Simulation summary

| crystal | symmetry | method | remark | mixing energy relative to AgAlTe₂ and CuAlTe₂ in the I4̄2d structure [meV atom⁻¹] |
|---|---|---|---|---|
| copper silver aluminum telluride CuAgAl₂Te₄ | I4̄ | hybrid DFT (HSE06) | doubtful: it includes the strain energy of another functional's geometry | 6.176 |